Computed values

[PBE] monoclinic Pt4NiPdSi3 (#6): mean separation ⟨d⟩ between palladium and its 12 closest neighbors = 2.760 Å, mean separation ⟨d⟩ between nickel and its 12 closest neighbors = 2.652 Å